DFT results

zinc blende SiC, Cl substitutional on C, charge +1, no free-carrier scattering, 1e20 defects/cm³ | PBEsol (partly with r2SCAN force constants) + T-matrix and Boltzmann transport (remark: the same calculation in r2SCAN missed its lab check on dopants that give free carriers; the defect's scattering is probably a little low; may not be converged in the phonon mesh; from a small supercell, whose images affect the defect strongly) | phonon thermal conductivity at 300 K with defect-induced force-constant changes but no mass difference 242 W/(m·K)
amorphous In-Zn oxide (In:Zn = 1:1), In atom (bonded to 6 O at 2.11 to 2.28 Å), defect-free, quenched sample 3 | r2SCAN meta-GGA (remark: such values missed their lab check, which had only other elements; a learned potential made the glass) | C_Q (e²qQ/h) of ¹¹⁵In 155 MHz | η (EFG) 0.73
gas-phase unimolecular decomposition of the MoO2Br2 cation to MoO2Br + Br⁺ | ωB97M-V//ωB97X-D3(BJ) (remark: not checked against measurements) | D(0 K) 4.13 eV
gaseous GeCl3(Me-amd), name: trichloro(N,N'-dimethylacetamidinato)germane | ωB97M-V//ωB97X-D3(BJ) (remark: not checked against measurements) | vertical ionization potential 8.80 eV | adiabatic ionisation potential (AIP) 8.33 eV | adiabatic electron affinity E_ea 1.22 eV | first VDE of the corresponding monoanion 2.90 eV
β-MoSi2 (P6222), Ni at an interstitial site | r2SCAN meta-GGA (remark: may be far off, from a poor partition) | net atomic charge of Ni from Bader analysis, defect charge state 0 -2.36 e
gas-phase unimolecular decomposition of the HCS cation to CS + H⁺ | ωB97M-V//ωB97X-D3(BJ) (remark: not checked against measurements) | D(0 K) 8.02 eV
the intermediate in the aqueous cleavage of the Si-N bond of Si(OH)3-NHSiH3 (a cluster model of silicon nitride) by H2PO4⁻, 3 further explicit waters, etchant at 1 mol/L, associative path; at this point: adduct | ωB97M-V/SMD//B3LYP-D4 | Wiberg bond order between the central Si and the leaving N 0.38 | net atomic charge of the silicon centre from intrinsic atomic orbitals 1.85 e | IAO charge on the leaving N -0.94 e
one Au atom on free-standing monolayer 1H-MoS2 with one Mo vacancy | rev-vdW-DF2 on r2SCAN+rVV10 geometries (remark: not checked against measurements; leaving the opening costs more) | through-sheet diffusion barrier from where the atom lands 0.07 eV | barrier to cross the sheet from its most stable binding site 0.11 eV
gas-phase reaction Mo(MeCp)(CO)(NO) + cyclo[NHSiH2NHSiH2] → MoH(cyclo[NSiH2NHSiH2])(MeCp)(CO)(NO), second reactant: a molecular model of a silazane ring of two Si; surface modeled: silicon nitride | PBE0-D3(BJ)//ωB97X-D3(BJ) (remark: not checked against measurements; a structure keeps a stray imaginary mode) | enthalpy of the singlet transition state relative to the separated reactants at 298 K -33.1 kJ/mol
vapor-phase conversion of RuCl4 into RuH(NH2)Cl4 via NH3 oxidative addition | PW6B95-D3(BJ) on a saddle from the learned potential OrbMol-v2 (remark: not checked against measurements; DFT didn't confirm this saddle; a ground state's spin is unsure) | transition-state electronic energy relative to the separated reactants (triplet path) 219.9 kJ/mol
zinc blende SiGe, pair made of a C substitutional on Si and the Si vacancy, an ordered alloy, net spin 1 μB at charge -1 and 0 μB at charge -2 | HSE06 hybrid DFT (remark: the spin is unsure; the same atoms are lower as another defect) | (-1/-2) level relative to the valence band maximum 0.72 eV | (-1/-2) level's depth below the conduction band minimum 0.37 eV
wurtzite-structure Al0.67Sc0.33N with 8.33% of its cation sites occupied by B, (0001) film at -2% biaxial strain, one quasi-random Al28Sc16B4N48 cell | DFT (PBEsol) (remark: not checked against measurements) | open-circuit LA velocity along c, v_L^D 8.16 km/s